Task: estimate the r2SCAN+rVV10 result for TlAgHgTe₂ (Pnma, No. 62).
Answer: density ρ 8.60 g/cm³, signed distance to the hull of all other phases (positive above) 12 meV per atom and crystal binding energy relative to isolated atoms 2.46 eV atom⁻¹

Experimentally, KCu3S2 (CsAg3S2 type, C2/m) has a density of 4.46 g/cm³ (X-ray density, X-ray diffraction).
Task: estimate the r²SCAN result for KCu₃S₂ (P3̄m1, No. 164).
Answer: density ρ 3.49 g/cm³, signed distance to the hull of all other phases (positive above) -14 meV per atom and crystal binding energy relative to isolated atoms 3.67 eV atom⁻¹

Q: What does GGA-PBE give for Sm₂ZrN₃ (P3̄m1, No. 164)?
A: The density ρ is 8.22 g/cm³, the signed distance to the hull of all other phases (positive above) is -8 meV per atom and the D(EF) is 0.21 per eV per atom.

Task: estimate the r2SCAN+U result for WCl₃ (Pm3̄m, No. 221).
Answer: density ρ 4.05 g/cm³

Task: estimate the r2SCAN+rVV10 result for Mn₂O₃F (Cmcm, No. 63).
Answer: density ρ 5.03 g/cm³, signed distance to the hull of all other phases (positive above) 36 meV per atom and crystal binding energy relative to isolated atoms 4.97 eV atom⁻¹

Q: What does GGA-PBE give for Ca2LaPbN (P4/mmm)?
A: The density ρ is 5.83 g/cm³, the signed distance to the hull of all other phases (positive above) is -70 meV per atom, the crystal binding energy relative to isolated atoms is 4.18 eV atom⁻¹ and the D(EF) is 0.04 per eV per atom.

Experimentally, TeBr4 (monoclinic, C2/c) has a density of 4.31 g/cm³ (288 K).
Task: estimate the r2SCAN+D4 result for TeBr₄ (I4̄3m, No. 217).
Answer: density ρ 4.22 g/cm³ and signed distance to the hull of all other phases (positive above) -121 meV per atom

Task: estimate the r²SCAN result for RbCu₂TaSe₄ (Ama2, No. 40).
Answer: density ρ 5.45 g/cm³ and signed distance to the hull of all other phases (positive above) -13 meV per atom

Task: estimate the r²SCAN result for HfTaN₃ (Cmcm, No. 63).
Answer: density ρ 12.10 g/cm³, signed distance to the hull of all other phases (positive above) 30 meV per atom, crystal binding energy relative to isolated atoms 7.26 eV atom⁻¹ and D(EF) 0.03 per eV per atom

Q: What does r²SCAN give for HfNi₂Be₃ (P6/mmm, No. 191) (without spin polarization)?
A: The density ρ is 8.12 g/cm³, the crystal binding energy relative to isolated atoms is 4.96 eV atom⁻¹ and the D(EF) is 0.66 per eV per atom.

Q: What does r2SCAN+rVV10 give for monoclinic NiTa₂Se₅?
A: The density ρ is 7.64 g/cm³, the signed distance to the hull of all other phases (positive above) is -26 meV per atom, the crystal binding energy relative to isolated atoms is 5.22 eV atom⁻¹ and the D(EF) is 0.07 per eV per atom.

Q: What does r2SCAN+U give for CsMn₂F₆ (Fd3̄m, No. 227)?
A: The density ρ is 3.99 g/cm³, the signed distance to the hull of all other phases (positive above) is 1 meV per atom and the D(EF) is 0.18 per eV per atom.